{"compound": "rubidium beryllium scandium oxide (RbBeScO3)", "space_group": "P2_1/m", "method": "r²SCAN with spin–orbit coupling", "r2SCAN+SOC band gap [eV]": 4.82}
{"compound": "barium lutetium oxide (Ba3Lu2O6)", "space_group": "I4/mmm", "method": "r2SCAN", "principal EFG component Vzz at the Lu site [×10²¹ V/m²]": 33.7, "Lu-site field-gradient asymmetry parameter": 0.00, "Lu NQCC (absolute value) [MHz]": 2847, "max. NQR freq. (Lu) [MHz]": 610}